MgAl2O4 (magnesium aluminium oxide) (No. 74) was studied in DFT-PBEsol, where its relative energy E_rel (reference: Fd-3m structure) equals 49.83 meV/atom.